Computed values

a-InZnO (In:Zn = 1:2), O atom (bonded to 2 In and 2 Zn; 3.26 Å from the defect) at an O vacancy holding one H (charge -1; as H on metal; the missing O was bonded to 2 In and 2 Zn; nearest metals In at 1.9 Å, Zn at 2.1 Å, Zn at 2.1 Å, In at 2.2 Å and Zn at 3.5 Å) / LAK on r²SCAN geometries (remark: such values missed their lab check; a learned potential made the glass; it may ionize in a larger cell; metals trap two of the electrons, and in HSE06 such forms are almost never as stable as charge +1) / electric quadrupole coupling constant C_Q of the O-17 nucleus 2.10 MHz
a-GaZnO (Ga:Zn = 2:1), O atom (bonded to 1 Ga and 2 Zn at 1.79 to 1.98 Å), undefected host, quenched structure no. 7 / HSE06 on r²SCAN geometries (remark: such values missed their lab check; a learned potential made the glass) / electric quadrupole coupling constant C_Q of the O-17 nucleus -4.60 MHz
amorphous In-Ga-Zn oxide (In:Ga:Zn = 2:3:1), O atom (neighbours Ga at 1.90 Å (which has 5 O), Ga at 1.98 Å (4 O), In at 2.11 Å (5 O), Zn at 2.20 Å (5 O); 2.47 Å from the defect) at an O vacancy (charge 0; the missing O was bonded to 2 In and 2 Ga; nearest metals Ga at 1.6 Å, In at 1.8 Å, In at 2.5 Å, Ga at 2.8 Å and Zn at 2.9 Å) / HSE06 on r²SCAN geometries (remark: such values missed their lab check; a learned potential made the glass) / electric quadrupole coupling constant C_Q of the O-17 nucleus 4.94 MHz / η (EFG) 0.67
a-InZnO (In:Zn = 2:1), O atom (bonded to 4 In at 2.13 to 2.26 Å), undefected host, quenched structure no. 3 / r2SCAN (remark: such values missed their lab check; a learned potential made the glass) / electric quadrupole coupling constant C_Q of the O-17 nucleus -3.01 MHz / η (EFG) 0.62
amorphous InGaZnO_x (In/Ga/Zn molar ratio 3/1/2), O atom (bonded to 2 In, 1 Ga and 1 Zn; 3.38 Å from the defect) at interstitial H (charge -1; as a hydroxyl; nearest metals Zn at 2.6 Å, In at 2.8 Å, Ga at 2.8 Å, In at 2.8 Å and Zn at 2.9 Å) / HSE06 on r²SCAN geometries (remark: such values missed their lab check; a learned potential made the glass; it may ionize in a larger cell; metals trap two of the electrons, and in HSE06 such forms are almost never as stable as charge +1) / electric quadrupole coupling constant C_Q of the O-17 nucleus -1.74 MHz
amorphous In-Ga-Zn oxide (In:Ga:Zn = 2:1:1), O atom (bonded to 2 In, 1 Ga and 1 Zn; 3.18 Å from the defect) at an O vacancy holding one H (charge -1; as H on metal; the missing O was bonded to 1 Ga and 2 Zn; nearest metals Zn at 1.6 Å, Ga at 1.6 Å, Zn at 2.6 Å, Zn at 2.7 Å and Zn at 3.4 Å) / HSE06 on r²SCAN geometries (remark: such values missed their lab check; a learned potential made the glass; it may ionize in a larger cell; metals trap two of the electrons, and in HSE06 such forms are almost never as stable as charge +1) / electric quadrupole coupling constant C_Q of the O-17 nucleus 2.66 MHz
amorphous Ga-Zn oxide (Ga:Zn = 5:1), O atom (bonded to 3 Ga at 1.87 to 2.07 Å), defect-free, quenched sample 6 / HSE06 on r²SCAN geometries (remark: such values missed their lab check; a learned potential made the glass) / electric quadrupole coupling constant C_Q of the O-17 nucleus 4.02 MHz
a-InGaO (In:Ga = 1:2), O atom (bonded to 4 In at 2.13 to 2.38 Å), undefected host, quenched structure no. 4 / r2SCAN (remark: such values missed their lab check; a learned potential made the glass) / electric quadrupole coupling constant C_Q of the O-17 nucleus 2.91 MHz / η (EFG) 0.83